a regular Sn-Al bond with added 2 H near the interface of amorphous Al2O3 on SnO(001) (0.7 Å deep in SnO, measured from interface 1) was studied in HSE06+D3(BJ) (remark: one site in one model; the passivant doesn't stay bonded at the defect; the defect moves or rebonds away from this site; not checked against measurements), where its binding energy (positive if bound) relative to 2 separate atoms of interstitial H 5.3 Å into the SnO (Fermi level at the VBM of SnO) equals 2.41 eV, its binding energy (positive if bound) relative to 2 separate atoms of interstitial H 5.3 Å into the SnO (Fermi level at mid-gap of SnO) equals 2.41 eV and its binding energy (positive if bound) relative to 2 separate atoms of interstitial H 5.3 Å into the SnO (Fermi level at the CBM of SnO) equals 2.41 eV.